Computed values

formula	symmetry	case	theory	result
hexagonal MoTaS2Te2	P-6m2, #187	neutral vacancy on the molybdenum sublattice, calculated in a cell of 24 atoms	PBE+D3(BJ)	average displacement of first-nearest-neighbor atoms away from the defect site 0.044 Å; greatest distance moved by any host atom 0.067 Å
monoclinic Na5Cl3I2(100)	C2/m, #12	12.3 Å slab	HSE06@PBE	calculated bandgap 4.61 eV